Simulation summary

Q: What does r²SCAN+rVV10 give for the reaction O-H* + MoO2Br2 → O-MoO2Br* + HBr at a full inhibitor layer of bis(dimethylamino)dimethylsilane (bound by SiMe2(NMe2)2 + H* → SiC4H12N* + C2H7N; 1.8 per nm²), less one molecule per cell, on a-Al2O3 with a surface OH coverage of 7.2 per nm² (1.11 nm² cell) (remark: one patch of a glass that a learned potential made; the slab has a lower form)?
A: The Bader charge on the reacting O atom in the transition state is -1.27 e, the Bader charge on the reacting H atom in the transition state is 0.51 e, the Bader charge on the reacting Mo atom in the transition state is 2.51 e and the Bader charge on the reacting Br atom in the transition state is -0.62 e.

Q: What does r²SCAN+rVV10 give for the reaction O-[C3H9Si]* + AlEt3 → O-AlEt2* + [C3H9Si]Et (AlEt3 = triethylaluminium) at a full inhibitor layer of (dimethylamino)trimethylsilane (bound by SiMe3(NMe2) + H* → SiC3H9* + C2H7N; 2.8 per nm²), less one molecule per cell, on a-SiO2 with a surface OH coverage of 4.1 per nm² (1.45 nm² cell) (remark: one patch of a glass that a learned potential made; the slab has a lower form)?
A: The Bader charge on the reacting O atom in the transition state is -1.71 e, the Bader charge on the reacting Si atom in the transition state is 2.88 e, the Bader charge on the reacting Al atom in the transition state is 2.45 e and the Bader charge on the reacting C atom in the transition state is -0.63 e.

Task: estimate the r²SCAN+rVV10 result for the reaction O-[C3H7Cl2Si]* + HfCp(NMe2)3 → O-Hf(C5H5)(NMe2)2* + [C3H7Cl2Si]NMe2* (HfCp(NMe2)3 = (cyclopentadienyl)tris(dimethylamido)hafnium) at a full inhibitor layer of trichloro(propyl)silane (bound by Si(nPr)Cl3 + H* → SiC3H7Cl2* + HCl; 2.5 per nm²), less one molecule per cell, on a-HfO2 with a surface OH coverage of 6.7 per nm² (1.19 nm² cell) (remark: one patch of a glass that a learned potential made).
Answer: Bader charge on the reacting O atom in the transition state -1.32 e, Bader charge on the reacting Si atom in the transition state 3.00 e, Bader charge on the reacting Hf atom in the transition state 2.45 e and Bader charge on the reacting N atom in the transition state -1.46 e